Simulation summary

DFT (r2SCAN) predicts that Pr2SiO4Te (Pbcm) has a mean on-site interatomic force constant (IFC) for Pr of 164 N/m, a mean on-site interatomic force constant (IFC) for Si of 691 N/m, a mean on-site interatomic force constant (IFC) for O of 256 N/m and a mean on-site interatomic force constant (IFC) for Te of 94 N/m.

r2SCAN+U predicts that Bi2NiPtO6 (R3) has a mean on-site interatomic force constant (IFC) for Bi of 163 N/m, a mean on-site interatomic force constant (IFC) for Ni of 178 N/m, a mean on-site interatomic force constant (IFC) for Pt of 648 N/m and a mean on-site interatomic force constant (IFC) for O of 173 N/m.

DFT (r2SCAN) gives RbSF5 (Pnma) a mean on-site interatomic force constant (IFC) for Rb of 32 N/m, a mean on-site interatomic force constant (IFC) for S of 512 N/m and a mean on-site interatomic force constant (IFC) for F of 134 N/m.

DFT (r2SCAN) predicts that DyRu2Ge2 (I4/mmm) has a mean on-site interatomic force constant (IFC) for Dy of 62 N/m, a mean on-site interatomic force constant (IFC) for Ru of 239 N/m and a mean on-site interatomic force constant (IFC) for Ge of 212 N/m.

DFT (r2SCAN) predicts that NaInS2 (R-3m) has a mean on-site interatomic force constant (IFC) for Na of 33 N/m, a mean on-site interatomic force constant (IFC) for In of 118 N/m and a mean on-site interatomic force constant (IFC) for S of 100 N/m.

DFT (r2SCAN) gives ZnBeSe2 (P-4m2) a mean on-site interatomic force constant (IFC) for Zn of 114 N/m, a mean on-site interatomic force constant (IFC) for Be of 104 N/m and a mean on-site interatomic force constant (IFC) for Se of 154 N/m.

DFT (r2SCAN) predicts that Ag3AsS4 (silver tetrathioarsenate) (Pmn21) has a mean on-site interatomic force constant (IFC) for Ag of 43 N/m, a mean on-site interatomic force constant (IFC) for As of 266 N/m and a mean on-site interatomic force constant (IFC) for S of 123 N/m.

r2SCAN+rVV10 predicts that Mg2Al2Se4S (P-3m1) has a mean on-site interatomic force constant (IFC) for Mg of 80 N/m, a mean on-site interatomic force constant (IFC) for Al of 174 N/m, a mean on-site interatomic force constant (IFC) for Se of 132 N/m and a mean on-site interatomic force constant (IFC) for S of 85 N/m.

DFT (r2SCAN) predicts that Ca3InN3 (Cmcm) has a mean on-site interatomic force constant (IFC) for Ca of 121 N/m, a mean on-site interatomic force constant (IFC) for In of 209 N/m and a mean on-site interatomic force constant (IFC) for N of 140 N/m.

DFT (r2SCAN) predicts that Li4Ca3Si2N6 (C2/m) has a mean on-site interatomic force constant (IFC) for Li of 93 N/m, a mean on-site interatomic force constant (IFC) for Ca of 119 N/m, a mean on-site interatomic force constant (IFC) for Si of 532 N/m and a mean on-site interatomic force constant (IFC) for N of 252 N/m.

DFT (r2SCAN) predicts that K3Tb(PO4)2 (P21/m) has a mean on-site interatomic force constant (IFC) for K of 52 N/m, a mean on-site interatomic force constant (IFC) for Tb of 219 N/m, a mean on-site interatomic force constant (IFC) for P of 1014 N/m and a mean on-site interatomic force constant (IFC) for O of 317 N/m.

r2SCAN+U+rVV10 gives Tl2Mn3Cl8 (C2/m) a mean on-site interatomic force constant (IFC) for Tl of 29 N/m, a mean on-site interatomic force constant (IFC) for Mn of 86 N/m and a mean on-site interatomic force constant (IFC) for Cl of 59 N/m.

DFT (r2SCAN) gives Li2UMo2O10 (P-1) a mean on-site interatomic force constant (IFC) for Li of 46 N/m, a mean on-site interatomic force constant (IFC) for U of 732 N/m, a mean on-site interatomic force constant (IFC) for Mo of 962 N/m and a mean on-site interatomic force constant (IFC) for O of 249 N/m.

DFT (r2SCAN) gives MgZn7O8 (Cm) a mean on-site interatomic force constant (IFC) for Mg of 216 N/m, a mean on-site interatomic force constant (IFC) for Zn of 177 N/m and a mean on-site interatomic force constant (IFC) for O of 205 N/m.

r2SCAN+U gives pyrochlore Lu2V2O7 a mean on-site interatomic force constant (IFC) for Lu of 192 N/m, a mean on-site interatomic force constant (IFC) for V of 289 N/m and a mean on-site interatomic force constant (IFC) for O of 191 N/m.

DFT (r2SCAN) gives BaFeN2 (C2/c) a mean on-site interatomic force constant (IFC) for Ba of 67 N/m, a mean on-site interatomic force constant (IFC) for Fe of 373 N/m and a mean on-site interatomic force constant (IFC) for N of 173 N/m.